Computed values

With HSE06@PBE, we obtain for 4H-SiC a theoretical direct gap E_g,dir of 4.421 eV. In experiments on SiC (cubic, F-43m), the smallest direct gap is 6.0 eV (300 K). With HSE06@PBE, we obtain for CdZnLi2P2 (P-4m2) (+2% uniaxial strain along [100], other dimensions held) a theoretical direct gap E_g,dir of 1.604 eV.